Calculated properties

formula  symmetry  case  functional  remark  result
IrSi  Pnma  interstitial cadmium diffusion, lattice parameters b < a < c  r²SCAN  not checked against measurements  migration energy along [010] 1.69 eV; barrier to long-range 3D migration 2.08 eV; dissolution energy of Cd at the rate-limiting saddle point (reference: bulk cadmium) 5.20 eV
AlN(0001), with three F for every four top Al atoms  -  intact adsorbed WF6, coverage 1.00 per nm²  r2SCAN on r2SCAN+rVV10 geometries  the slab has an unscreened polarization field; a bond of the surface opens  ΔVL on adsorption with respect to the adsorbate-free substrate 0.20 eV
monoclinic ZrO2  P2_1/c  nitrogen–calcium complex (N_O–Ca_Zr), charge +2, spin 1/2, on the O site with 3 Zr at a mean 2.09 Å, about C1 symmetry, nucleus: O with 4 Zr at 2.11 to 2.29 Å, 2.56 Å from the atom with the most spin  HSE06  -  isotropic ¹⁷O HFCC -8.95 MHz; uniaxial hyperfine constant b of the oxygen-17 nucleus (A∥ = a + 2b) -2.85 MHz; nuclear quadrupole coupling constant of ¹⁷O -0.92 MHz; η_EFG 0.46; Voronoi spin population of the atom 0.016 electrons; site-projected net spin of s character (PAW sphere) 0.001 electrons
gaseous NbF5(NHMe2)  -  name: (dimethylamine)pentafluoroniobium  G0W0@ωB97X-D3(BJ)//ωB97X-D3(BJ)  not checked against measurements  binding energy of occupied level 1, counted from the highest, with levels of like energy grouped 12.0 eV; binding energy of occupied level 2, counted from the highest, with levels of like energy grouped 14.0 eV; binding energy of occupied level 3, counted from the highest, with levels of like energy grouped 14.3 eV; binding energy of occupied level 4, counted from the highest, with levels of like energy grouped 14.4 eV; binding energy of occupied level 5, counted from the highest, with levels of like energy grouped 14.6 eV; binding energy of occupied level 6, counted from the highest, with levels of like energy grouped 15.0 eV
transition state of the gas-phase protolysis WO2Cl2 + (CH3)2NNH2 → WO2(CH3N(CH3)NH)Cl + HCl  -  on the S = 0 spin surface  ωB97X-D3(BJ)  -  interatomic distance R(H-Cl) of the incipient bond 1.46 Å; Mayer bond order between the bond-forming H and Cl atoms 0.66
B diffusion in fcc Cu along the Σ3 (111) symmetric tilt grain boundary with tilt axis [1-10]  -  -  PBEsol  the same calculation in r2SCAN missed its lab check  activation energy for diffusion along [1-10] (including any defect formation energy) 0.75 eV; activation energy for diffusion along [11-2] (including any defect formation energy) 0.75 eV; activation energy difference relative to bulk diffusion, along the easiest direction -0.23 eV; activation energy of the triple product sδD_gb minus that of bulk diffusion (easiest direction) -0.22 eV
aqueous half-reaction [TiCl(OH)(H2O)4]²⁺ + H⁺ + e⁻ ⇌ [TiCl(H2O)5]²⁺  -  -  ωB97M-V/SMD//B3LYP-D4 with no outer waters  this method missed its lab check; the method's mean absolute error on like measurements is 0.49 V  standard electrode potential relative to the standard hydrogen electrode (SHE) 0.82 V
amorphous indium gallium zinc oxide with an atomic ratio of In:Ga:Zn = 2:3:1  -  O atom (bonded to 1 In and 3 Ga; 3.23 Å from the defect) at interstitial H (charge +1; as a hydroxyl; nearest metals Ga at 2.6 Å, Ga at 2.6 Å, In at 2.7 Å, Zn at 2.8 Å and Ga at 2.8 Å)  LAK on r2SCAN geometries  such values missed their lab check; a learned potential made the glass; includes a lasting rearrangement of the glass  ¹⁷O C_Q -3.26 MHz
second intermediate in the aqueous cleavage of the B-N bond of B(NH2)(OH)-NHB(NH2)2 (a cluster model of boron nitride) by HF  -  3 further explicit waters, etchant at 1 mol/L, associative path; at this point: adduct  B3LYP-D4/C-PCM  -  length of the B–N bond to the leaving group 1.593 Å; boron–fluorine distance in the new bond 1.420 Å; ∠(new ligand–central atom–leaving group) 108 °
SiO2 on (11-20) 4H-SiC  -  Si atom (bonded to 4 C at 1.86 to 1.97 Å; 3.0 Å from the defect's centre; 3.8 Å into the 4H-SiC from the interface) at a Si vacancy (charge +2; 2.2 Å into the 4H-SiC from the interface) in a stack  r2SCAN ΔSCF on HSE06 geometries  atoms' shifts narrowly missed their lab check; one small model of the interface; includes a wider rearrangement of the stack; atoms move off their sites; the frozen core made Si's shifts 12% too large in test molecules  Si 2p CLS vs. the same atom with the defect absent 0.98 eV
amorphous Ga-Zn oxide (Ga:Zn = 1:1)  -  Ga atom (with a share of the trapped electrons; neighbours O at 1.86, 1.90 and 1.94 Å; nearest metal Ga at 2.49 Å; 3.08 Å from the defect) at interstitial H (charge -1; as a hydroxyl; nearest metals Ga at 2.5 Å, Zn at 2.6 Å, Zn at 2.8 Å, Zn at 2.8 Å and Ga at 3.1 Å)  HSE06 on r2SCAN geometries  such values missed their lab check; a learned potential made the glass; metals trap two of the electrons; includes a lasting rearrangement of the glass; the sign means little, as η is near 1  ⁷¹Ga quadrupolar coupling constant C_Q 15.6 MHz; quadrupolar asymmetry 0.82
MgO  -  sodium–sodium complex (Na_Mg–Na_Mg), charge state 0, spin S = 1, roughly D2h local symmetry  HSE06  HSE06, which gave the structure, may spread the hole too far  summed spin population Σρ(Mg) -0.04 electrons; summed spin population Σρ(Na) 0.02 electrons; summed spin population Σρ(O) 2.02 electrons
a bilayer of H-MoSeTe (Se-Mo-Te from the bottom) in AbA BaB stacking  -  sites lettered from the bottom, anions in capitals  HSE06 on r2SCAN+rVV10 geometries  not checked against measurements  VBM at K relative to the vacuum level above -4.396 eV; fraction of the VBM probability density in layer 1 from the bottom 99 %; fraction of the VBM probability density in layer 2 from the bottom 1 %; E_CBM at K w.r.t. the vacuum above the top surface -3.369 eV; share of the CBM partial charge density in layer 1 from the bottom 0.00 %; share of the CBM partial charge density in layer 2 from the bottom 100 %
a-Ga-Zn-O (cation ratio Ga:Zn = 2:1)  -  O atom (neighbours Ga at 1.84 Å (which has 4 O), Ga at 1.94 Å (5 O), Zn at 2.03 Å (5 O), Zn at 2.15 Å (5 O)), quenched structure 2, no defects, broadening of 1 eV, energy axis shifted so the ZnO peak matches experiment  r2SCAN with a full core hole  not checked against measurements; a learned potential made the glass  O K-edge absorption cross section at the 1st of 3 peaks 1.19 Mb; X-ray absorption cross-section σ at the 2nd of 3 O K-edge peaks 0.90 Mb; oxygen K-edge X-ray absorption cross section at peak 3 of 3 0.71 Mb
amorphous indium gallium zinc oxide with an atomic ratio of In:Ga:Zn = 4:2:3  -  O atom (bonded to 2 Ga and 1 Zn; to 2 Ga and 2 Zn without the defect; 3.12 Å from the defect) at an O vacancy holding one H (charge -1; as H on metal; the missing O was bonded to 1 In, 1 Ga and 2 Zn; nearest metals Ga at 1.7 Å, Zn at 1.9 Å, Zn at 1.9 Å, In at 2.6 Å and Ga at 3.2 Å)  HSE06 on r2SCAN geometries  such values missed their lab check; a learned potential made the glass; metals trap two of the electrons, and in HSE06 such forms are almost never as stable as charge +1  ¹⁷O C_Q 2.70 MHz
cubic zinc-blende GaN with 8.33% of the cations substituted by Zn and 8.33% by Ge  -  cell and ions relaxed to zero stress, single Ga40Zn4Ge4N48 SQS cell  r2SCAN+rVV10  -  mean qB(Ga) 1.66 e; mean qB(Ge) 2.05 e; mean qB(Zn) 1.11 e; mean qB(N) -1.64 e